r2SCAN molecular dynamics predicts that the Al primary knock-on atom (PKA) in aluminum fluoride AlF₃ (176-atom α-AlF₃ supercell at 0 K, 6-fold F-coordinated recoil atom, v ∥ [1 -0.14 -0.86 -0.18], 22° to the nearest bond, b = 0.5 Å for the F atom 4.1 Å ahead, one trajectory, T_recoil = 56.3 eV) has an excess potential energy over the defect-free crystal at t = 405.87 fs of 17.17 eV and an excess potential energy over the defect-free crystal at t = 609.49 fs of 12.79 eV.